band alignment in G0W0 (on r2SCAN's bands) gives the InLiO<sub>2</sub>(0 1 0) surface (space group Pna2<sub>1</sub>, orthorhombic) an E<sub>vac</sub> − E<sub>VBM</sub> at the G0W0 level of 8.00 eV and a depth of the G0W0 conduction band minimum below the vacuum level at the most stable surface of 4.20 eV.